HSE06 on r2SCAN geometries run on amorphous InGaZnO4, O atom (bonded to 2 Ga and 1 Zn; 3.81 Å from the defect) at an O vacancy (charge 0; the missing O was bonded to 1 In and 3 Zn; nearest metals Zn at 1.6 Å, Zn at 1.8 Å, In at 1.9 Å, Zn at 2.5 Å and Ga at 3.3 Å) (remark: such values missed their lab check; a learned potential made the glass) finished: oxygen-17 quadrupolar coupling C_Q = 5.12 MHz